Calculated properties

Within r²SCAN+rVV10, the band of the umbrella of GeH3 bonded to Ge (one mode per cell) at the reacting site after the step GeH4(g) → GeH3* + H* (at neighbouring atoms of two dimers in one row (bare Si and bare Ge)) on clean Si(001)-2×1 (2.4 nm² cell) (remark: not checked against measurements; this method's intensities are noisy on Si and Ge, and weak ones by twofold or more; the product may have lower forms) is found to have an infrared intensity I⊥ (per cell, field perpendicular to the surface plane) of 130 km/mol.

N migration by the interstitial mechanism in Rh (Fm-3m) (path: the lowest for long-range travel) was studied in DFT-PBEsol (remark: this method missed its lab check), where its lowest eigenvalue of the saddle-point elastic dipole tensor relative to the orientation-averaged ground state (positive for lattice expansion) equals -4.6 eV, its intermediate principal value of the saddle-point elastic dipole tensor relative to the orientation-averaged ground state (positive = expansive) equals 9.5 eV and its highest principal value of the activation elastic dipole tensor (saddle point minus orientation-averaged ground state, positive for expansion) equals 9.5 eV.

the surface reaction CHCHC_ads → CHC_ads + CH_ads on Mo3Si(110), Si termination was studied in rev-vdW-DF2, where its transition-state C–C bond length for the bond being broken equals 2.08 Å, its ν_imag of the transition state (magnitude, slab frozen) equals 297 cm-1, its net adsorbate charge at the transition state from Bader analysis equals -2.32 e and its ΔE_ZPE‡ for the forward reaction equals -0.13 eV.

MoCl5 adsorbed on a full inhibitor layer of 1-hexyne (bound by BuCCH → C6H9* + ½ H2; 5.9 per nm²), less one molecule per cell, on bare Mo(110) (1.54 nm² cell) was studied in transition-state theory on rev-vdW-DF2//r²SCAN+rVV10 (remark: not checked against measurements; it binds more strongly between the inhibitors; the adsorbed precursor is ionized, so this holds only at about one per cell; with estimated vibrations), where its Arrhenius parameter Ea of molecular desorption at 400 °C equals 0.91 eV, its log10 of the first-order rate constant for molecular desorption in s⁻¹ at 250 °C equals 8.0, its log10 of the first-order rate constant for molecular desorption in s⁻¹ at 400 °C equals 10.0 and its log10 of the first-order rate constant for molecular desorption in s⁻¹ at 550 °C equals 11.2.

the gas-phase ion-pair formation e⁻ + HfCl2(OtBu) → HfCl2⁻ + OtBu⁺ (rearranged) + e⁻ was studied in r²SCAN-D4//ωB97X-D3(BJ) (remark: not checked against measurements), where its thermochemical threshold Eth(0 K) equals 10.16 eV.

Within ωB97X-D3(BJ), gaseous W(CO)(NO) (name: carbonyl(nitrosyl)tungsten) is found to have an interatomic distance d(W-C) of 1.911 Å, an interatomic distance d(W-N) of 1.750 Å and a θ(C–W–N) of 88 °.

Within DFT-PBEsol, the band of the Si-O stretch of O bonded to Hf and Si (mixed with the motion of the slab's own bonds; one mode per cell) at the reacting site after the step HfCl4 → HfCl3* + Cl* on bare α-quartz SiO2(0001), closed by siloxane bridges (cell area 1.4 nm²) (remark: not checked against measurements; the product may have lower forms; rough, from few k-points) is found to have a total in-plane IR intensity per cell (both components added) of 180 km/mol.

Within LAK on r²SCAN geometries, an O atom (neighbours Ga at 1.89 Å (which has 4 O), In at 2.15 Å (6 O), In at 2.30 Å (5 O), In at 2.37 Å (4 O); 2.45 Å from the defect) at interstitial H (charge -1; as H on metal; nearest metals In at 1.9 Å, In at 1.9 Å, Zn at 2.9 Å, Ga at 3.1 Å and Zn at 3.7 Å) in amorphous InGaZnO4 cooled from the melt at 270 K/ps (remark: such values missed their lab check; a learned potential made the glass; usually not the lowest form at this charge) is found to have a ¹⁷O NMR quadrupolar coupling parameter C_Q of -1.56 MHz and a quadrupole asymmetry parameter η of 0.85.

Within transition-state theory on optB88-vdW//r²SCAN+rVV10, HfCl4 adsorbed on a full inhibitor layer of 1-hexyne (bound by BuCCH → C6H9* + ½ H2; 5.4 per nm²) on bare tungsten(110) (1.48 nm² supercell, gas pressure 10 Pa) (remark: not checked against measurements; with estimated vibrations) is found to have a log10 θeq of the intact molecule at 250 °C, neglecting reactions of -8.1.

Within DFT (r2SCAN), Cr interstitial migration in β-silicon nitride (P63/m, hexagonal) (path: the lowest for long-range travel along one line, charge +1) (remark: the supercell may bias an open shell's anisotropy; not checked against measurements) is found to have a diffusion barrier at -1.5% volume change under isotropic (hydrostatic) strain of 0.138 eV, a diffusion barrier at +1.5% volume change under isotropic (hydrostatic) strain of 0.133 eV, a migration energy at -2% biaxial strain in the (001) plane of 0.163 eV, a migration energy at +2% biaxial strain in the (001) plane of 0.113 eV, a migration energy at -1% strain under uniaxial stress along [100] of 0.138 eV and a migration energy at +1% strain under uniaxial stress along [100] of 0.131 eV.

Within r²SCAN with a full core hole, an O atom (neighbours Zn at 1.96 Å (which has 4 O), Zn at 2.05 Å (4 O), In at 2.11 Å (5 O), In at 2.31 Å (6 O)) in amorphous In-Ga-Zn-O (In:Ga:Zn = 3:1:2) (quenched sample no. 1, free of defects, convolved with a 1 eV broadening function, energies calibrated on the observed peak of ZnO) (remark: such values missed their lab check; a learned potential made the glass) is found to have an O K-edge onset energy (σ = 0.25 Mb) of 531.62 eV, an O K-edge XAS centroid (528–548 eV) of 538.55 eV, an energy of the 1st of 4 peaks in the oxygen K-edge X-ray absorption spectrum of 534.8 eV, an energy of the 2nd of 4 peaks in the O K-edge XANES of 537.8 eV, an oxygen K-edge NEXAFS peak position (3rd peak out of 4) of 540.4 eV and a position of the 4th of 4 absorption peaks at the O K edge of 547.1 eV.

the reaction (MeCp)* → cyclo[C(CH2)CHCHCHCH]* + H* on Ru(0001) was studied in RPBE//rev-vdW-DF2 (remark: not checked against measurements), where its reaction energy with each species adsorbed separately equals -0.42 eV.

Within ωB97M-V/SMD//B3LYP-D4, the reaction producing Al(OH)2(ONH2)(H2O) plus Al(OH)2(NH2)(H2O) from Al(OH)2(NHAl(OH)2(H2O))(H2O) and NH2OH in aqueous medium (1 M in pure H2O, no dissociation, no explicit solvent waters) (remark: checked against only a few measurements) is found to have a change in Gibbs energy on reaction at 25 °C of -58.2 kJ mol⁻¹ and an Eel(products) − Eel(reactants) of -56.1 kJ mol⁻¹.

Within PBE0-D3(BJ)/SMD//B3LYP-D4 with no outer waters, the aqueous conversion of [FeF(H2O)5]⁺ (octahedral, quintet) to [FeF(H2O)4]⁺ (trigonal bipyramidal, quintet) (balanced by liquid water) (remark: not checked against measurements) is found to have a standard free energy change ΔG° at 25 °C of 7.3 kJ mol⁻¹.

Within ωB97M-V//ωB97X-D3(BJ), the gas-phase dissociative electron attachment e⁻ + In(NEtMe)3 → In(NEtMe)2 + NEtMe⁻ (remark: not checked against measurements) is found to have a thermochemical threshold Eth(0 K) of 1.81 eV.

The reaction Si2H6(g) → SiH3* + SiH3* (dissociative adsorption) at the two atoms of one dimer (bare Si and bare Si) on hydrogen-covered Si(001)-(2×1) surface, apart from the reaction site, with one germanium atom directly underneath that site (2.36 nm² surface cell) was studied in transition-state theory on ωB97M-V//r²SCAN+rVV10 (remark: r2SCAN+rVV10 missed its lab check on barriers), where its log10 of the number of barrier crossings per second per free site from the gas at 1 Torr, 400 °C equals 1.7, its log10 of the number of barrier crossings per second per free site from the gas at 1 Torr, 600 °C equals 1.8, its log10 of the number of barrier crossings per second per free site from the gas at 1 Torr, 800 °C equals 1.8, its log10 of the number of barrier crossings per second per free site from the gas at 1 Torr, 1000 °C equals 1.9, its log10(k/s⁻¹) from the adsorbed state at 400 °C equals 8.7 and its log10(k/s⁻¹) from the adsorbed state at 600 °C equals 9.5.

An In atom (bonded to 5 O; 3.69 Å from the defect) at an O vacancy (charge 0; the missing O was bonded to 3 In and 1 Zn; nearest metals In at 1.8 Å, Zn at 2.4 Å, In at 2.6 Å, In at 2.7 Å and In at 3.0 Å) in amorphous InZnO_x (In/Zn = 5/1) was studied in DFT (r2SCAN) (remark: not checked against measurements; a learned potential made the glass; it may ionize in a larger cell; with the core hole its sign may differ), where its initial-state contribution to the In 1s binding energy shift from the average over In atoms in the defect-free film equals 0.20 eV and its In 1s binding energy shift without final-state effects, relative to the same atom in the absence of the defect equals 0.18 eV.

the aqueous etch step in which NH2O⁻ breaks the Si-O bond of the Si(CH3)3-OSi(OH)3 cluster (a model for a silylated oxide or low-k layer) (1 M etchant, 3 more waters treated explicitly, associative channel) was studied in PBE0-D3(BJ)/SMD//B3LYP-D4 (remark: this method missed its lab check; the change with temperature is unreliable), where its common logarithm of the transition-state theory (TST) rate per bond per second in 1 molar etchant at 80 °C equals -2.1.

the product complex for the gas-phase protonolysis reaction PtCl2(CO)2 + HCOOH → Pt(HCOO)Cl(CO)2 + HCl (spin multiplicity 1) was studied in ωB97X-D3(BJ), where its ΔS(298 K, 1 bar) relative to separated reactants equals -151.0 J/(mol K) and its Hirshfeld partial charge summed over the first reactant's atoms equals 0.19 e.

BCl3(OH2)⁻(g, loosely bound complex) → BCl3⁻(g) + H2O(g) was studied in ωB97M-V//ωB97X-D3(BJ) (remark: not checked against measurements), where its ΔE of dissociation at 0 K equals 0.74 eV.

The reaction C8H17S* + H* → OctSH at a full inhibitor layer of 1-octanethiol (bound by OctSH + OH* → C8H17S* + H2O; 4.5 per nm²) on a-Al2O3 with a surface OH coverage of 7.2 per nm² (1.11 nm² supercell) was studied in transition-state theory on optB88-vdW//r²SCAN+rVV10 (remark: r2SCAN+rVV10 missed its lab check on layers' densities and losses; one patch of a glass that a learned potential made; the slab has a lower form), where its −kB d ln k_des/d(1/T) of the gaseous product at 250 °C equals 1.49 eV and its lg(k_des/s⁻¹) for gaseous product desorption, T = 250 °C equals 6.1.

Within PBE0-D3(BJ)/SMD//B3LYP-D4, the aqueous oxidation of the Ge-Si bond of Ge(SiH3)(OH)2-SiH3 (a cluster model of SiGe) by H2O2 (6 further explicit waters, etchant at 1 mol/L, multistep oxidation) (remark: this method missed its lab check; the change with temperature is unreliable; ωB97M-V's barriers for Ge and SiGe are far above those from measured etch rates) is found to have a common logarithm of the transition-state theory (TST) rate per bond per second in 1 molar etchant at 80 °C of 0.0.

Within DFT-PBEsol, the Mo monomer on Ta(110) with a quarter of the first-layer atoms replaced by Ga (remark: not checked against measurements; the added element's arrangement is assumed) is found to have a hopping diffusion barrier E_hop along the lowest-barrier direction of 1.396 eV and an adatom–substrate atom exchange barrier of 1.072 eV.

Within PBE0-D3(BJ), the gas-phase reaction WF5(OH) → WF5 + OH (remark: not checked against measurements) is found to have a bond-breaking enthalpy at 298 K of 394.8 kJ mol⁻¹ and a reaction entropy at 298 K and 1 bar of 166 J/(mol K).